r2SCAN predicts that Sc₂Co₃Ru in R-3m has an atomic volume of 14.5 Å3/atom.